Calculated properties

Crystal, Symmetry, System, Method, Remark, Result
orthorhombic CsRbPb2Bi2(010) slab, No. 44, 7.0 Å thin film, r²SCAN, -, electron affinity 2.57 eV
Ag2SnSeTe2, Cmc21, -, r²SCAN, -, formation energy -0.19 eV atom⁻¹
cubic TaMn2Si, No. 225, -, HSE06, -, spin polarization around the Fermi energy -99.88 %
hexagonal U3Fe2PtGa3, No. 174, -, LDA, -, net spin moment 0.21 μ_B/atom
hexagonal La2Pd2SiAs(11-20) slab, No. 187, 6.4 Å thin film, PBEsol, -, E_vac − E_F 3.60 eV
Ag2ZnSnS4, I-4, "Pb substituting for Sn, 1 in 4", PET-MAD-S 1.6 (machine-learned potential), -, ΔE_sub 1.06 eV
hexagonal Ta2Mn3Si(10-10) slab, No. 194, 4.2 Å thin film, HISS, doubtful: it includes the strain energy of another functional's geometry, surface energy γ 2.35 J/m^2
orthorhombic Ga2S3 (digallium trisulfide), No. 36, "two-dimensional crystal, 1 ML", HSE06+D3, -, electron affinity 4.27 eV